W6Mo in Fmmm, No. 69 by PET-OMat-S (machine-learned potential) → E_form 0.00 eV/atom
Fe3NiN in Pm-3m, Co substituting for Ni, 1 in 8 by PBEsol+DMFT → largest screened d-shell local moment in the paramagnetic phase 1.401 Bohr magnetons, maximum instantaneous local moment of a d shell 2.192 Bohr magnetons
AsP3 in R3, No. 146, neutral P vacancy, 36-atom supercell by SCAN+rVV10 → theoretical largest energy gap near the Fermi level 0.399 eV, theoretical energy of the lowest unoccupied state relative to the highest occupied state 0.399 eV
YMnC2 in P63/mmc, neutral Mn vacancy, 32-atom cell by DFT (PBEsol) → DOS near E_F (about ±0.4 eV) 0.518 states/eV per atom, DOS spin polarization near E_F 1.28 %, total spin moment per cell 11.04 Bohr magnetons, maximum site-projected spin moment 1.817 Bohr magnetons